According to MEAM (force field), orthorhombic MnNi [Cmmm] has a G_VRH of 56.90 GPa, an E_Hill of 152.8 GPa, an isotropic Poisson ratio (VRH) of 0.343, a polycrystalline P-wave velocity of 5.435 km s⁻¹, an aggregate shear-wave velocity VS of 2.656 km s⁻¹ and a Debye temperature from elastic constants of 391.3 K. As measured, MnNi (L1_0, P4/mmm) has a Debye temperature of 422 K (calorimetric, low-temperature specific heat). At the GGA-PBEsol level, Y3Si [Pm-3m] shows a cell volume per atom of 24.1 A^3/atom. According to r²SCAN, tetragonal Nb3B2 [P4/mbm] (+3% uniaxial strain along [110]) has a strain averaged over the two transverse directions of -0.664 %. According to r²SCAN, CaZrSe3 [Pnma] has a calculated VBM–CBM gap of 0.61 eV. At the GGA-PBEsol level, monoclinic MgCu2SiS2TeSe [Cc] shows a formation enthalpy of -0.41 eV/atom. At the SevenNet-l3i5 (machine-learned potential) level, tetragonal Y2RuPt3Si4 [P-4m2] shows a softest optical mode frequency at q = 0 (negative if unstable) of 58.83 cm⁻¹. At the GGA-PBEsol level, tetragonal Au5Cu3 [P4/mmm] shows a formation enthalpy of -0.05 eV/atom. At the GGA-PBEsol level, orthorhombic Ag5Pd3Al [Imm2] shows a N(E) within ~0.2 eV of EF of 0.301 states/eV per atom. According to optB86b-vdW, cubic MgTe [F-43m] has a calculated VBM–CBM gap of 2.41 eV. Experimentally, it has a band gap of 3.4 eV (zincblende, direct, low temperature). According to vdW-DF3-opt1, TaNiAgAl [F-43m] has a N(E) within ~0.2 eV of EF of 0.596 states/eV per atom and a ⟨vF⟩ of 3.057 10⁵ m/s. At the r²SCAN level, tetragonal Al2SnSe [I-42d] shows an a of 5.963 Å, a c lattice constant of 12.08 Å, a volumetric mass density of 3.892 g cm⁻³ and an average nearest-neighbor distance ⟨dNN⟩ of 2.578 Å. At the r²SCAN+D3(BJ)-ATM level, V3S [I-42m] shows a formation enthalpy of -0.68 eV/atom. According to r²SCAN+D3(BJ), trigonal V2Sn3Se10 [P-3m1] (at 8 GPa) has a ΔV/V of -13.53 %. At the GGA-PBEsol level, Mn3Fe3Pt2Ni2 [P4mm] shows a formation enthalpy of -0.02 eV/atom. At the OFR2 level, orthorhombic HgZn4S3Se2 [Imm2] (+1.2% biaxial strain in the (100) plane) shows a calculated minimum direct band gap of 0.915 eV. According to HSE, cubic ScPb2TaO6 [Fm-3m] has a cell volume per atom of 13.4 A^3/atom. At the r²SCAN level, tetragonal EuCo4P3 [P4/mmm] (-1% biaxial strain in the (001) plane) shows a N(E) within ~0.2 eV of EF of 0.468 states/eV per atom, a degree of spin polarisation around EF of 18.81 %, a maximum atom-resolved spin moment of 6.788 μB, an E_strain of 2.909 meV/atom and a ⟨σ∥⟩ (tension positive) of -3.296 GPa. According to r²SCAN, AuCu5Sn6 [C2/m] (+4.5% shear strain between [001] and [010]) has a N(E) within ~0.4 eV of EF of 0.331 states/eV per atom. At the revTPSS level, LaInWO6 [P312] shows a calculated minimum direct band gap of 2.905 eV. According to LDA, rhombohedral BaLa2SnO6 [R-3] has a formation enthalpy of -3.08 eV/atom. At the DD-PBE0 level, monoclinic C18H10Se2 [P21/c] shows a calculated minimum direct band gap of 3.671 eV. At the PET-OMat-S (machine-learned potential) level, trigonal Al3PAsSb [P3m1] shows a softest optical mode frequency at q = 0 (negative if unstable) of 52.43 cm⁻¹. According to r²SCAN, rhombohedral Ga7As4Sb3 [R3] has a hole effective mass (harmonic mean over directions) of 0.086 m_e, a G_VRH of 41.20 GPa, an E_Hill of 101.5 GPa, a stiffness matrix element C11 of 124.3 GPa and a stiffness matrix element C12 of 35.84 GPa. At the GGA-PBEsol level, Co3CuNi2 [P3m1] (on the lattice of Co3PtNi2) shows a N(E) within ~0.2 eV of EF of 1.096 states/eV per atom, a degree of spin polarisation around EF of -69.39 % and a maximum atom-resolved spin moment of 1.693 μB. According to GGA-PBEsol, trigonal Mo2Ru3 [P3m1] (+0.75% uniaxial strain along [0001]) has a N(E) within ~0.2 eV of EF of 0.911 states/eV per atom, an E_strain of 1.137 meV/atom and a tension-positive uniaxial stress of 3.552 GPa. According to optB88-vdW, La3Te4 [I-43d] (+2% uniaxial strain along [110]) (remark: doubtful: the result may owe much to the strain of another method's geometry) has a N(E) within ~0.4 eV of EF of 0.885 states/eV per atom. According to GGA-PBEsol, orthorhombic Ca2FeCuO4 [Cmmm] has a formation enthalpy of -2.00 eV/atom. According to GGA-PBEsol, orthorhombic Pb8Se5STe2 [F222] has a cell volume per atom of 29.2 A^3/atom. At the CHGNet 0.3.0 (machine-learned potential) level, tetragonal Fe6GaTl [P4/mmm] (-1.5% biaxial strain in the (001) plane) (remark: doubtful: it relaxed to a cell whose proportions differ from the given one's by over 8%) shows a cell volume per atom of 13.4 A^3/atom. According to GGA-PBEsol, orthorhombic RbK7O4 [Imm2] has a cell volume per atom of 25.9 A^3/atom. According to r²SCAN, trigonal CdLaAu2Zn2 [P-3m1] has a cell volume per atom of 20.7 A^3/atom. At the HSE level, orthorhombic HfZr2VS8 [C222] shows a net magnetic moment μ of 0.08 Bohr magnetons per atom.